Calculated properties

formula, space group, system, theory, remark, result
the gas-phase protolysis B(CH3)(OH)2 + H2O → B(OH)3 + CH4, -, -, PBE0-D3(BJ)//ωB97X-D3(BJ), -, heat of reaction ΔH at 298 K -117.0 kJ/mol
otherwise H-covered Ge(110), -, "reaction B(CH3)3(g) → B(CH3)2* + CH3* (dissociative adsorption) at two bonded surface atoms (bare Ge and bare Ge), 1.36 nm² cell", transition-state theory on rev-vdW-DF2//r2SCAN+rVV10, r2SCAN+rVV10 missed its lab check on barriers, log10 of the rate coefficient in s⁻¹ for crossing the barrier out of the adsorbed state at 300 °C 4.8; log10 of the rate coefficient in s⁻¹ for crossing the barrier out of the adsorbed state at 400 °C 5.9; log10 of the rate coefficient in s⁻¹ for crossing the barrier out of the adsorbed state at 500 °C 6.7
a-Ga-Zn-O (cation ratio Ga:Zn = 5:1), -, "Ga atom (bonded to 5 O at 1.82 to 2.31 Å), non-defective cell, melt-quench realization 4", r2SCAN, such values missed their lab check; a learned potential made the glass, C_Q (e²qQ/h) of ⁷¹Ga 23.6 MHz; asymmetry parameter of the nuclear quadrupole interaction 0.23
a-In-Zn-O (cation ratio In:Zn = 1:1), -, "O atom (bonded to 4 In; 3.18 Å from the defect) at interstitial H (charge -1; as H on metal; nearest metals In at 1.8 Å, In at 2.7 Å, Zn at 2.9 Å, In at 2.9 Å and Zn at 3.5 Å)", r2SCAN, "not checked against measurements; a learned potential made the glass; the structure isn't a minimum in HSE06; usually not the lowest form at this charge; without the cell's charged background, about 0.2 eV higher per unit of positive charge; with the core hole its sign may differ", initial-state contribution to the O 1s binding energy shift from the average over O atoms in the defect-free film 0.02 eV; change in the atom's initial-state O 1s binding energy on introducing the defect 0.09 eV
bilayer of GaSe-type Ga2SeTe (Se-Ga-Ga-Te from the bottom) in AbbA BccB stacking, -, "site letters run upward through the stack, cations lowercase and anions uppercase", r2SCAN+rVV10, not checked against measurements, dipole potential step (upper vacuum relative to lower vacuum) 655.9 mV; electron transfer between the layers (positive when the upper layer gains electrons) 2.03 ×10¹² cm⁻²
zirconium disilicide (ZrSi2), #63, rearranged defect that replaces one Zr with B, r2SCAN + defect scattering theory, "not checked against measurements; less reliable, as a host atom has left its site", "isotropic average of the dilute-limit defect resistivity per at.% 37.0 μΩ cm per at.%; a-axis residual resistivity per atomic percent in the dilute limit 28.2 μΩ cm per at.%; Δρ_0,b/c in the dilute limit 59.7 μΩ cm per at.%; Δρ_0,c per at.% in the dilute limit 23.2 μΩ cm per at.%"
α-quartz GeO2, P3121, "N on O's site next to Y on Ge's site, charge +1, spin 1/2, about C1 symmetry, nucleus: O with 1 N at 1.33 Å and 1 Ge at 1.84 Å, 1.33 Å from the atom with the most spin", HSE06, "a lower, rearranged state exists", isotropic hyperfine interaction with the oxygen-17 nucleus -30.8 MHz; ¹⁷O anisotropic HFCC A_aniso (A∥ = A_iso + 2A_aniso) -49.3 MHz; eQV_zz/h at the ¹⁷O nucleus -11.5 MHz; nuclear quadrupole coupling asymmetry η 0.07; Voronoi spin population of the atom 0.269 electrons; integrated s spin density inside the atomic PAW sphere 0.005 electrons
zinc blende Si0.5Ge0.5, -, "substitutional Au on the Si site, atomically ordered alloy, defect with charge q = -1", r2SCAN, such values missed their lab check; the ground state's spin is unsure; one k-point can split like atoms by about 0.3 eV, "initial-state Ge 2p ΔBE referenced to the defect-free host (1 atom, distance to defect center 2.4 Å, algebraic minimum over 2 nonequivalent sites at that distance) -0.78 eV; initial-state ΔE_B(Ge 2p) w.r.t. perfect crystal (avg. of 2 atoms at r = 2.4 Å from defect center, higher-valued of 2 site types at this r) -0.60 eV; Ge 2p E_B(defective) − E_B(pristine) in the initial-state picture for an atom 2.5 Å from the defect centre -0.29 eV"